Crystal; Space group; Theory; Result
monoclinic MnTe6Tl2V2; C2/m, No. 12; r²SCAN+rVV10; "Mn magnetic moment 3.85 Bohr magnetons; V magnetic moment 2.09 Bohr magnetons"
monoclinic BaCrF6; C2/m, No. 12; r²SCAN+U; Cr magnetic moment 1.62 Bohr magnetons
triclinic C30H22Cl2CuN2O12; P-1, No. 2; r²SCAN+rVV10; Cu magnetic moment 0.67 Bohr magnetons
monoclinic CeCs3Pu2Te6; C2/m, No. 12; r²SCAN+rVV10; "Ce magnetic moment 1.05 Bohr magnetons; Pu magnetic moment 4.97 Bohr magnetons"
triclinic C10H20Cl2CuN4O10; P-1, No. 2; r²SCAN+rVV10; Cu magnetic moment 0.68 Bohr magnetons
monoclinic LiNa2NpO4; P2/m, No. 10; r²SCAN+U; Np magnetic moment 1.72 Bohr magnetons
monoclinic Cl8Fe2KMg; C2/m, No. 12; r²SCAN+U+rVV10; Fe magnetic moment 3.72 Bohr magnetons
trigonal AmI8Sn3; P3m1, No. 156; r²SCAN+rVV10; Am magnetic moment 6.69 Bohr magnetons